Calculated properties

* CoPSe [P2<sub>1</sub>3, cubic]: DFT-HSE06 calculated least direct gap 2.06 eV
* PaON [F-43m]: DFT-r2SCAN calculated least direct gap 2.60 eV
* CoSiO<sub>3</sub> [R-3, rhombohedral]: r2SCAN+U calculated least direct gap 3.37 eV
* Sb<sub>2</sub>TeSe<sub>2</sub> [R-3m, rhombohedral]: DFT-HSE06 calculated least direct gap 0.82 eV
* Rb<sub>4</sub>Fe<sub>10</sub>O<sub>17</sub> [R3, rhombohedral]: DFT-r2SCAN calculated least direct gap 1.23 eV
* K<sub>3</sub>BP<sub>2</sub> [C2/c, monoclinic]: DFT-HSE06 calculated least direct gap 2.60 eV
* CsKPdPo<sub>2</sub> [Pmmn, orthorhombic]: DFT-HSE06 calculated least direct gap 1.60 eV
* CuMg<sub>2</sub>NiO<sub>4</sub> [P2/m, monoclinic]: r2SCAN+U calculated least direct gap 1.29 eV
* YAgS2 [I41md]: DFT-HSE06 calculated least direct gap 3.10 eV, density 4.90 g/cm³, energy above competing phases 21 meV/atom
* La<sub>2</sub>O(CN<sub>2</sub>)<sub>2</sub> [C2/m, monoclinic]: DFT-r2SCAN calculated least direct gap 2.85 eV
* LiI [Cmcm, orthorhombic]: r2SCAN+rVV10 calculated least direct gap 4.75 eV; vs experiment: LiI (Fm-3m): band gap = 6.0 eV
* MgZrF<sub>6</sub> [P312, trigonal]: r2SCAN0 calculated least direct gap 10.65 eV, density 3.65 g/cm³, energy above competing phases 23 meV/atom
* CdNi<sub>4</sub>Mn<sub>7</sub>F<sub>24</sub> [P312, trigonal]: DFT-HSE06 calculated least direct gap 4.25 eV, density 4.38 g/cm³
* Mn<sub>4</sub>Sb<sub>2</sub>Te [I-4m2, tetragonal]: DFT-HSE06 calculated least direct gap 1.06 eV
* BCl3 [P63/m]: r2SCAN+rVV10 calculated least direct gap 5.34 eV
* CrCl<sub>2</sub> [Immm, orthorhombic]: r2SCAN+U+rVV10 calculated least direct gap 2.63 eV
* RaPdF<sub>4</sub> [P4<sub>2</sub>/mmc, tetragonal]: DFT-HSE06 calculated least direct gap 2.97 eV
* Rb<sub>2</sub>NaGaAs<sub>2</sub> [Ibam, orthorhombic]: DFT-HSE06 calculated least direct gap 1.55 eV
* K<sub>3</sub>Au<sub>3</sub>As<sub>2</sub> [R-3m, rhombohedral]: DFT-HSE06 calculated least direct gap 1.60 eV
* Na2PdS6 [I4/m]: DFT-HSE06 calculated least direct gap 2.25 eV
* NaMoSi<sub>2</sub>O<sub>6</sub> [P-1, triclinic]: DFT-HSE06 calculated least direct gap 3.99 eV, density 4.02 g/cm³
* BaPtH6 [R-3m]: DFT-HSE06 calculated least direct gap 4.17 eV
* defect chalcopyrite CdAl<sub>2</sub>S<sub>4</sub>: DFT-HSE06 calculated least direct gap 4.08 eV; vs experiment: band gap = 4.2 eV (tetragonal, approximate)
* Mn6As2Se3 [R3m]: DFT-HSE06 calculated least direct gap 1.90 eV
* In<sub>2</sub>ZrI<sub>6</sub> [I4/m, tetragonal]: DFT-HSE06 calculated least direct gap 2.53 eV
* Na2PbSiO5 [P4/nmm]: DFT-r2SCAN calculated least direct gap 1.72 eV
* LuOBr [P4/nmm, tetragonal]: optB86b-vdW calculated least direct gap 4.11 eV
* AlPO<sub>4</sub> [Cc, monoclinic]: r2SCAN0 calculated least direct gap 8.72 eV, density 2.42 g/cm³, energy above competing phases 13 meV/atom; vs experiment: AlPO4 (P3121): density = 2.57 g/cm³ (printed as specific gravity)
* CsAsSO<sub>6</sub> [Cmcm, orthorhombic]: DFT-HSE06 calculated least direct gap 5.10 eV
* LiGeTaO<sub>5</sub> [Cc, monoclinic]: DFT-HSE06 calculated least direct gap 5.05 eV
* Ba<sub>2</sub>FeSbO<sub>6</sub> [P4/mmm, tetragonal]: DFT-r2SCAN calculated least direct gap 1.75 eV
* RbLiAl<sub>2</sub>Se<sub>4</sub> [Pma2, orthorhombic]: HSEsol calculated least direct gap 3.23 eV, density 3.39 g/cm³, energy above competing phases 97 meV/atom